rev-vdW-DF2//r2SCAN+rVV10 gives the reaction Zr(acnac)* + 3 F* → Zr vacancy + ZrF3(acnac)(g) (acnac = 4-iminopent-2-en-2-olate) at a top Zr atom (originally bonded to 6 F; already out on the surface, 6.4 Å from its lattice site) on fluorinated monoclinic ZrO2(-111) surface at a F coverage of 18.0 nm⁻² (in a rebuilt form of the surface, 1.33 nm² cell) (remark: not checked against measurements; includes a rearrangement of the surface; the surface has many rebuilt forms, and lower ones may exist; the surface is metastable, as it has a lower form) a desorption energy of the etch product of 2.68 eV.